When an N vacancy near the interface of SiO2 on Si3N4 (model 2) (z = 0.4 Å into a-SiO2 (z = 0 at interface 2), bonding neighbors: 3 Si) is calculated with TASK (remark: one site in one model; a metastable level in HSE06; the defect moves or rebonds away from this site; the same calculation in HSE06 missed its lab check), the Fermi level above the amorphous Si3N4 VBM at which charge states 0 and -1 have equal formation energy is 1.38 eV.